zinc-blende SiGe in F4̄3m, #216, (001) biaxial strain, ε = +0.75% by DFT (PBEsol) -> E_strained − E_unstrained 1.050 meV per atom, mean in-plane stress σ∥ (positive = tensile) 1.108 GPa
tetragonal Ba₃TaTi₂O₉ in P4/mmm, #123, applied [100]–[001] shear of +1.12% by SevenNet-l3i5 (machine-learned potential) -> E_strained − E_unstrained 0.479 meV per atom, τ 1.011 GPa
tetragonal KLaSn₂O₆ in P4/mmm, #123, (110) biaxial strain, ε = +0.5% by DFT-LDA -> E_strained − E_unstrained 0.555 meV per atom, mean in-plane stress σ∥ (positive = tensile) 1.601 GPa
Ni6BSi2 in P-62m, -1.6% uniaxial strain along [0001] by PET-MAD-S 1.6 (machine-learned potential) -> E_strained − E_unstrained 0.481 meV per atom, σ (uniaxial, tension positive) -1.007 GPa
MgCdCl₄, atomically thin sheet, -0.75% in-plane biaxial strain by PET-OMAD-S (machine-learned potential) -> E_strained − E_unstrained 0.610 meV per atom, average in-plane stress (tensile positive) -0.332 N/m
β-V2N in P-31m, -1% uniaxial strain along [11-20] by PET-OMAD-S (machine-learned potential) -> E_strained − E_unstrained 1.044 meV per atom, σ (uniaxial, tension positive) -3.188 GPa
rutile TaO2 in P42/mnm, +1% biaxial strain in the (001) plane by PET-MAD-S 1.6 (machine-learned potential) -> E_strained − E_unstrained 2.869 meV per atom, mean in-plane stress σ∥ (positive = tensile) 3.982 GPa
rhombohedral Pb₄GeSeTe₄ in R3m, #160, (0001) biaxial strain, ε = +0.8% by GFN1-xTB (tight binding) -> E_strained − E_unstrained 0.886 meV per atom, mean in-plane stress σ∥ (positive = tensile) 0.602 GPa
tetragonal LaBiAl₂O₆ in I4̄2m, #121, (001) biaxial strain, ε = +1.5% by CHGNet 0.3.0 (machine-learned potential) -> E_strained − E_unstrained 3.871 meV per atom, mean in-plane stress σ∥ (positive = tensile) 3.581 GPa
In2GeSiO7 in Cm, -2% biaxial strain in the (010) plane by DFT (PBEsol) -> E_strained − E_unstrained 5.007 meV per atom, mean in-plane stress σ∥ (positive = tensile) -3.176 GPa
cristobalite-type BAsO4 in I-4, -3% biaxial strain in the (001) plane by PET-OMat-S (machine-learned potential) -> E_strained − E_unstrained 5.048 meV per atom, mean in-plane stress σ∥ (positive = tensile) -2.423 GPa
RbPb2PBr2 in P-6m2, -1% biaxial strain in the (0001) plane by RPBE -> E_strained − E_unstrained 1.046 meV per atom, mean in-plane stress σ∥ (positive = tensile) -0.491 GPa